First-principles data

[r2SCAN-D4//ωB97X-D3(BJ)] dissociative electron capture by gaseous CoI(CO)₃ to form the CoI(CO)₂⁻ anion and neutral CO (remark: not checked against measurements; a ground state's spin is unsure): reaction threshold energy from thermochemistry at 0 K = -1.00 eV
[rev-vdW-DF2] Si-terminated tetragonal MoSi₂(112) surface with one Si atom at 2.5 Å depth replaced by I (remark: this method missed its lab check on pure metals; metastable, as a structure with a displaced host atom lies lower): substitution energy of I for Si (I referenced to gas-phase HI minus ½ H₂, Si to solid Si) = 3.61 eV, segregation energy relative to the equivalent site 4.4 Å below the surface (negative if this site is favored) = 0.03 eV